First-principles data

Calculations on Ba2GaNbO6 (P4/mmm) (-2.4% uniaxial strain along [100]) with r2SCAN+D3(BJ)-ATM yield a CBM effective mass of 0.44 m_e.

Calculations on trigonal Pt2 S2 Se4 Ti1 (P3m1) (fixed ZrPt₂S₂Se₄ cell) with rev-vdW-DF2 yield a density of states N(E) averaged over approximately E_F ± 0.2 eV of 0.329 states/eV per atom.

Calculations on monoclinic Au5 Sn1 (P2/m) with DFT-PBEsol yield a θ_D from elastic constants of 134.8 K.

With PBEsol+DMFT, we obtain for monoclinic B3 Hf2 Nb2 (C2/m) (-1% (001) biaxial strain) a maximum long-time d-shell magnetic moment in the paramagnetic phase of 0.051 μ_B, a largest instantaneous d-shell moment m_inst of 1.673 μ_B and a quasi-particle mass in units of the bare band mass of 1.046.

Calculations on tetragonal Ni5 Pd1 (P4/mmm) with r2SCAN+SOC yield a net spin moment of 0.7 μB per atom.

Calculations on MnPtCu2 (P4/mmm) (at 10 GPa) with DFT-PBEsol yield a net spin moment of 1.1 μB per atom.

Calculations on tetragonal Al2 Hg1 Ni3 (P4/mmm) (fixed Ni₃ZnAl₂ cell) with DFT-PBEsol yield a density of states N(E) averaged over approximately E_F ± 0.2 eV of 0.425 states/eV per atom.

Calculations on cubic Ga1 Hf4 O8 (F4̄3m) (-1.5% (001) biaxial strain) with r2SCAN+SOC yield a V/N of 15 Å^3/atom.

With CHGNet 0.3.0 (machine-learned potential), we obtain for tetragonal Al4 Co5 Cu1 (P4/mmm) a V/N of 12 Å^3/atom.

Calculations on Sn4Zn2S3Se3 (C2/m) (at 4.5 GPa) with AM05 yield a density of states N(E) averaged over approximately E_F ± 0.4 eV of 0.140 states/eV per atom.

Calculations on Ge2Si2C (Imm2) with DFT-r2SCAN yield a maximum distance from Si to its first-shell neighbors of 2.338 angstrom.

Calculations on Cu2ZnSiTe3S (Pc) with DFT-PBEsol yield a CBM effective mass of 0.11 m_e.

Calculations on orthorhombic Au3 In1 Sb2 (Cmcm) (ε_[100] = +2%, uniaxial) with DFT-r2SCAN yield a lattice constant a of 13.45 angstrom, a b of 7.492 angstrom, a lattice constant c of 5.577 angstrom, a density of 11.22 g/cm3, an average nearest-neighbour interatomic distance of 2.825 angstrom and a minimum first-shell distance around In of 2.884 angstrom.

Calculations on ZrCu4Ga (F-43m) with DFT-HSE06 yield a density of states N(E) averaged over approximately E_F ± 0.2 eV of 0.506 states/eV per atom, an elastic stiffness constant C11 of 125.3 GPa, an elastic stiffness constant C12 of 131.8 GPa and an elastic stiffness constant C44 of 58.26 GPa.

With SG4, we obtain for orthorhombic Al1 Cu1 (Cmcm) a density of states N(E) averaged over approximately E_F ± 0.2 eV of 0.261 states/eV per atom and a mean magnitude of the group velocity on the Fermi surface of 10.54 10⁵ m/s.

With BEEF-vdW, we obtain for orthorhombic Al1 Y1 (Cmcm) a V/N of 25 Å^3/atom.